DFT results

Compound & Case & Functional & Closest O-W approach [angstrom] & Bader charge on the oxygen solute [e] & Atomic volume of the O solute (Voronoi) [Å³] \\
\hline
interstitial O at a high-Σ asymmetric grain boundary in bcc W (Σ75, (3 $\bar{4}$ 0)/(2 $\bar{1}$1 10), 52.2°) & MLFF-screened site, rank 38 out of 117 counting from the most stable, areal solute concentration 0.66 atoms/nm² & r2SCAN meta-GGA & 2.08 & -1.29 & 11.5 \\